Calculated properties

formula & symmetry & case & theory & ionization potential [eV] \\
\hline
Ba$_{3}$Sc$_{2}$O$_{6}$ & No. 139 & (103) facet, Ba-terminated, with 2 O beneath, from the bulk band edges & r²SCAN & 3.26 \\
Cs$_{3}$Y$_{2}$(NH$_{2}$)$_{9}$ & No. 167 & (11$\bar{2}$0) facet, terminated by 2 H, with 2 H and 2 Cs beneath, from the bulk band edges & r²SCAN & 3.79 \\
Ag$_{2}$F$_{5}$ & No. 2 & (1$\bar{1}$0) facet, Ag-terminated, with 2 F beneath, from the bulk band edges & HSE06 & 9.17 \\
Rb3Cu2Cl7 & Ccce & (001) surface, ending in 2 Cl over Rb3Cu2Cl3, from the bulk band edges & HSE06 & 7.67 \\
GeVO$_{4}$ & No. 65 & (110) facet, O-terminated, with V beneath, from the bulk band edges & r2SCAN+U & 6.85 \\
Mg$_{2}$Te$_{3}$O$_{8}$ & No. 15 & (100) facet, O-terminated, with Te beneath, from the bulk band edges & HSE06 & 6.70 \\
Sn$_{2}$Nb$_{2}$O$_{7}$ & No. 12 & (001) facet, terminated by a half layer of Sn, with O beneath, from the bulk band edges & r²SCAN & 4.84 \\
Rb$_{2}$SiF$_{6}$ & No. 225 & (110) facet, terminated by 2 F, with Rb$_{2}$SiF$_{2}$ beneath, from the bulk band edges & HSE06 & 10.07 \\
AgAlSeS & No. 9 & (11$\bar{1}$) facet, Ag-terminated, with S beneath, from the bulk band edges & HSE06 & 6.37 \\
Ba2GeP2 & P21/c & (11-1) surface, ending in P over Ba, from the bulk band edges & r2SCAN+rVV10 & 2.99 \\
TaVO$_{5}$ & No. 14 & (100) facet, O-terminated, with V and 2 O beneath, from the bulk band edges & r²SCAN & 8.82 \\
Ti2Se9 & P-1 & (01-1) surface, ending in 3 Se over Se, from the bulk band edges & HSE06 & 5.74 \\
SiP$_{2}$O$_{7}$ & No. 176 & (11$\bar{2}$0) facet, terminated by a half layer of O, with a half layer of O and O beneath, from the bulk band edges & r²SCAN & 10.83 \\
KBiP₂S₆(101̄) surface & #4 & S termination above 2 S, from the bulk band edges & HSE06 & 6.54 \\
MgSn(BO$_{3}$)$_{2}$ & No. 148 & (01$\bar{1}$2) facet, terminated by a half layer of O, with a half layer of B$_{2}$O$_{2}$, a half layer of O and MgSn beneath, from the bulk band edges & r²SCAN & 8.60 \\
inverse spinel NiGa$_{2}$O$_{4}$ & No. 91 & (110) facet, terminated by a half layer of Ga, with NiGaO$_{4}$, Ga, NiGaO$_{4}$, Ga, NiGaO$_{4}$ and Ga beneath, from the bulk band edges & r2SCAN+U & 6.17 \\